Computed values

PET-OMat-S+D3(BJ) (machine-learned potential) gives Mo3WSe8 (molybdenum tungsten selenide) [Imm2, No. 44] ((010) biaxial strain, ε = +2.4%) an energy relative to the unstrained structure of 14.54 meV/atom and an average of the two in-plane principal stresses (tension taken as positive) of 4.758 GPa.
MACE-MPA-0 (machine-learned potential) gives Sr2TiNbO6 (strontium titanium niobium oxide) [P4/mmm, No. 123] ((001) biaxial strain, ε = +3%) an energy relative to the unstrained structure of 22.98 meV/atom and an average of the two in-plane principal stresses (tension taken as positive) of 8.899 GPa.
DFT (PBEsol) predicts that SrBaP4O12 [P2/m, No. 10] ([100]–[010] shear strain: +1.5%) has an energy relative to the unstrained structure of 0.882 meV/atom and a shear stress of 1.830 GPa.
PET-MAD-S 1.6 (machine-learned potential) predicts that ZnI2O6 [P21, No. 4] (ε_biax = +1.5% in the (001) plane, all other strains zero) has an energy relative to the unstrained structure of 1.841 meV/atom and an average of the two in-plane principal stresses (tension taken as positive) of 1.280 GPa.
DFT (PBEsol) predicts that SnSi3C4 [P-43m, No. 215] (-0.5% uniaxial deformation along [111]) has an energy relative to the unstrained structure of 0.407 meV/atom and a σ_uniaxial (tensile > 0) of -2.171 GPa.
DFT (PBEsol) predicts that Ge2BiSbTeSe4 [Cm, No. 8] (ε_biax = -3.6% in the (100) plane, all other strains zero) (remark: doubtful) has an energy relative to the unstrained structure of 31.73 meV/atom.
MACE-MPA-0 (machine-learned potential) gives Ga2SbAs [P-4m2] (-1.5% biaxial strain in the (100) plane) an energy relative to the unstrained structure of 4.113 meV/atom and an average of the two in-plane principal stresses (tension taken as positive) of -1.666 GPa.
DFT (PBEsol) predicts that PTaO4 [Cmmm, No. 65] (+3% uniaxial deformation along [010]) has an energy relative to the unstrained structure of 17.95 meV/atom and a σ_uniaxial (tensile > 0) of 19.93 GPa.
DFT (PBE) gives CaSrTi2O6 (calcium strontium titanium oxide) [P4mm, No. 99] ((001) biaxial strain, ε = -3%) (remark: doubtful) an energy relative to the unstrained structure of 7.259 meV/atom.
DFT (r2SCAN) predicts that SiO2 [P6422] (+0.5% uniaxial strain along [11-20]) has an energy relative to the unstrained structure of 0.107 meV/atom and a σ_uniaxial (tensile > 0) of 0.658 GPa.
PET-MAD-S 1.6 (machine-learned potential) gives InBP2 [R3m, No. 160] ((0001) biaxial strain, ε = +1.2%) an energy relative to the unstrained structure of 2.295 meV/atom and an average of the two in-plane principal stresses (tension taken as positive) of 1.730 GPa.
MACE-MPA-0 (machine-learned potential) gives zinc blende ZnTe ((001) biaxial strain, ε = +0.75%) an energy relative to the unstrained structure of 0.566 meV/atom and an average of the two in-plane principal stresses (tension taken as positive) of 0.403 GPa.
PET-OMat-S+D3(BJ) (machine-learned potential) gives AlInGa6Sb6As2 [Imm2] (-2.4% uniaxial strain along [010]) an energy relative to the unstrained structure of 3.955 meV/atom and a σ_uniaxial (tensile > 0) of -1.896 GPa.
DFT (LDA) predicts that Al4TeSe2S [P3m1] (+0.75% biaxial strain in the (0001) plane) has an energy relative to the unstrained structure of 1.015 meV/atom and an average of the two in-plane principal stresses (tension taken as positive) of 0.850 GPa.
rev-vdW-DF2 gives SiWO5 [Pm, No. 6] (ε_biax = +1.5% in the (001) plane, all other strains zero) an energy relative to the unstrained structure of 2.284 meV/atom and an average of the two in-plane principal stresses (tension taken as positive) of 1.913 GPa.
DFT (PBEsol) gives Ba3Al2TiO8 (barium aluminum titanium oxide) [Cm, No. 8] (ε_biax = +1% in the (001) plane, all other strains zero) an energy relative to the unstrained structure of 1.370 meV/atom and an average of the two in-plane principal stresses (tension taken as positive) of 1.739 GPa.
PET-MAD-S 1.6 (machine-learned potential) gives pyrite palladium diselenide (-2% uniaxial deformation along [111]) an energy relative to the unstrained structure of 1.662 meV/atom and a σ_uniaxial (tensile > 0) of -1.294 GPa.
MACE-MPA-0 (machine-learned potential) predicts that a sheet of MnGaAlS4 (+1.5% uniaxial strain in its plane, at right angles to a shortest lattice vector) has an energy relative to the unstrained structure of 1.002 meV/atom and a σ_2D (uniaxial, tensile positive) of 1.254 N/m.
MACE-MPA-0 (machine-learned potential) predicts that L10 GaTi (-2.4% uniaxial deformation along [001]) has an energy relative to the unstrained structure of 3.151 meV/atom and a σ_uniaxial (tensile > 0) of -2.654 GPa.
PET-OMAD-S (machine-learned potential) gives Sc7InN8 (scandium indium nitride) [C2/m, No. 12] (+0.75% uniaxial deformation along [010]) an energy relative to the unstrained structure of 0.652 meV/atom and a σ_uniaxial (tensile > 0) of 2.412 GPa.
MACE-MPA-0 (machine-learned potential) predicts that Mn2CoNiSb2 (manganese cobalt nickel antimonide) [R3m, No. 160] ((11-20) biaxial strain, ε = +0.8%) has an energy relative to the unstrained structure of 1.423 meV/atom and an average of the two in-plane principal stresses (tension taken as positive) of 1.640 GPa.
DFT (LDA) predicts that Se3Cl2 [P21/c] (-1.2% uniaxial strain along [100]) has an energy relative to the unstrained structure of 0.423 meV/atom and a σ_uniaxial (tensile > 0) of -0.383 GPa.
DFT (PBEsol) predicts that tetragonal perovskite lead titanate (+1.2% uniaxial deformation along [100]) has an energy relative to the unstrained structure of 0.717 meV/atom and a σ_uniaxial (tensile > 0) of 1.583 GPa.
DFT (PBE) gives SnPb2SSe2 [Immm, No. 71] (-1.5% uniaxial deformation along [100]) an energy relative to the unstrained structure of 1.122 meV/atom and a σ_uniaxial (tensile > 0) of -0.804 GPa.
DFT (PBEsol) predicts that CuAu-ordered AlGaN2 ((110) biaxial strain, ε = +1.5%) has an energy relative to the unstrained structure of 3.800 meV/atom and an average of the two in-plane principal stresses (tension taken as positive) of 3.733 GPa.
rigid-ion Morse (force field) gives GeSiO4 [P-421m, No. 113] (+1.5% uniaxial deformation along [001]) an energy relative to the unstrained structure of 2.626 meV/atom and a σ_uniaxial (tensile > 0) of 6.275 GPa.
GFN1-xTB (tight binding) predicts that Al7PAs6 [Imm2, No. 44] ((001) biaxial strain, ε = +1%) has an energy relative to the unstrained structure of 1.033 meV/atom and an average of the two in-plane principal stresses (tension taken as positive) of 0.756 GPa.
MACE-MPA-0 (machine-learned potential) predicts that the Ni-Cu-Al compound NiCuAl2 [P4/mmm, No. 123] ((001) biaxial strain, ε = +1%) has an energy relative to the unstrained structure of 0.649 meV/atom and an average of the two in-plane principal stresses (tension taken as positive) of 0.855 GPa.
DFT (PBE) gives a 2D sheet of germanium diselenide (ε_biax = +3.2% in plane) an energy relative to the unstrained structure of 16.92 meV/atom and a mean in-plane stress (σ_xx + σ_yy)/2 (negative in compression) of 2.422 N/m.
DFT (PBE) gives HfZr3O8 (hafnium zirconium oxide) [C222, No. 21] ((001) biaxial strain, ε = +1.5%) an energy relative to the unstrained structure of 3.459 meV/atom and an average of the two in-plane principal stresses (tension taken as positive) of 2.549 GPa.
optB88-vdW gives TaInAs2Cl2 [Pm, No. 6] ((001) biaxial strain, ε = +0.8%) an energy relative to the unstrained structure of 0.571 meV/atom and an average of the two in-plane principal stresses (tension taken as positive) of 0.380 GPa.
MACE-MPA-0 (machine-learned potential) predicts that cubic perovskite FeBaO3 ((001) biaxial strain, ε = +1%) has an energy relative to the unstrained structure of 1.529 meV/atom and an average of the two in-plane principal stresses (tension taken as positive) of 1.844 GPa.